First-principles data

freestanding anatase (I41/amd) TiO2 (101) slab with 6 cation layers, p(2×1), clean surfaces, 1 Zr on Ti sites per 39 Å², dopants in the top cation layer by PBEsol on r²SCAN+rVV10 geometries (remark: not checked against measurements) => solution energy (taking up monoclinic ZrO2 and giving off rutile TiO2) 0.481 eV per Zr, Δ(E_vac,near − E_vac,far) on doping (faces near to and far from the dopants) 0.14 eV
freestanding HfO2 membrane with (100) faces and 6 cation layers, derived from the polar oIII polymorph (Pca2_1), P ∥ c, bare 1×2 surface cell (51 Å²), 1 Zr_Hf in the outermost cation layer by one-shot HSE06 on r²SCAN+rVV10 orbitals and geometries (remark: not checked against measurements) => solution energy (taking up monoclinic ZrO2 and giving off monoclinic HfO2) -0.131 eV per Zr